DFT results

Crystal & Case & Functional & Bader charge of Au [e] & Atomic moment of gold by Hirshfeld analysis [μB] & N↑ − N↓ [μB] & Closest Au–H distance [Å] & Closest Au–N distance [Å] & Closest Au–B distance [Å] \\
\hline
Au adatom on free-standing single-layer hexagonal BN with a four-atom vacancy (one N plus its three nearest neighbours) whose 6 rim atoms are singly H-terminated & where the atom settles on the sheet & r2SCAN+rVV10 & -0.13 & 0.75 & 1 & 2.27 & 2.42 & 2.62 \\